First-principles data

Compound, Space group, Case, Functional, Atomic volume [Å³/atom]
Al2Cu3Ag, "P3m1, No. 156", -, PET-OMat-S (machine-learned potential), 14
ZnSc2Zr, P4/mmm, -, SOGGA, 20
Zr2Hg3Cs2S8, "P-1, No. 2", -, PBEsol, 28
Al3Ga3P2Sb4, "P3m1, No. 156", -1.5% uniaxial strain along [11-20], r2SCAN, 26
NaRb5O2Te, "P4/mmm, No. 123", -, SevenNet-l3i5 (machine-learned potential), 36
Zr2MgO5, "Cmcm, No. 63", -, rigid-ion Morse (force field), 14
YPdAu4, R3m, -, r2SCAN, 19
CdCaCs2P2, "P-4m2, No. 115", -, PET-OMAD-S (machine-learned potential), 30